Simulation summary

Boltzmann equation in r2SCAN gives CuAu-type GaInP₂ (temperature: 300) a directionally averaged lattice contribution to the thermal conductivity at 300 K (DFT, r2SCAN) of 59.2 W/(m·K), a r2SCAN BTE phonon thermal conductivity κph in the direction of poorest heat conduction at 300 K of 52.29 W/(m·K), a highest-to-lowest directional ratio of lattice thermal conductivity κl at 300 K obtained by solving the BTE with r2SCAN force constants of 1.20, a mean fractional phonon linewidth at T = 300 K from r²SCAN Boltzmann transport calculations of 0.30 % and a Wigner coherence term as a fraction of the total lattice thermal conductivity at 300 K (r2SCAN, Boltzmann transport) of 0.06 %. Boltzmann equation in r2SCAN gives Fe7Ga4Al20 (Pm-3) (temperature: 300) a directionally averaged lattice contribution to the thermal conductivity at 300 K (DFT, r2SCAN) of 1.54 W/(m·K), a r2SCAN BTE phonon thermal conductivity κph in the direction of poorest heat conduction at 300 K of 1.54 W/(m·K), a highest-to-lowest directional ratio of lattice thermal conductivity κl at 300 K obtained by solving the BTE with r2SCAN force constants of 1.00, a mean fractional phonon linewidth at T = 300 K from r²SCAN Boltzmann transport calculations of 3.84 % and a Wigner coherence term as a fraction of the total lattice thermal conductivity at 300 K (r2SCAN, Boltzmann transport) of 40.59 %. Boltzmann equation in r2SCAN gives AlBO₃ (P6₃22, no. 182) (temperature: 300) a directionally averaged lattice contribution to the thermal conductivity at 300 K (DFT, r2SCAN) of 30.1 W/(m·K), a r2SCAN BTE phonon thermal conductivity κph in the direction of poorest heat conduction at 300 K of 29.65 W/(m·K), a highest-to-lowest directional ratio of lattice thermal conductivity κl at 300 K obtained by solving the BTE with r2SCAN force constants of 1.05, a mean fractional phonon linewidth at T = 300 K from r²SCAN Boltzmann transport calculations of 0.70 % and a Wigner coherence term as a fraction of the total lattice thermal conductivity at 300 K (r2SCAN, Boltzmann transport) of 1.00 %. Boltzmann equation in r2SCAN gives PdIBr (P4₁2₁2, no. 92) (temperature: 300) a directionally averaged lattice contribution to the thermal conductivity at 300 K (DFT, r2SCAN) of 0.58 W/(m·K), a r2SCAN BTE phonon thermal conductivity κph in the direction of poorest heat conduction at 300 K of 0.56 W/(m·K), a highest-to-lowest directional ratio of lattice thermal conductivity κl at 300 K obtained by solving the BTE with r2SCAN force constants of 1.08, a mean fractional phonon linewidth at T = 300 K from r²SCAN Boltzmann transport calculations of 1.85 % and a Wigner coherence term as a fraction of the total lattice thermal conductivity at 300 K (r2SCAN, Boltzmann transport) of 12.27 %.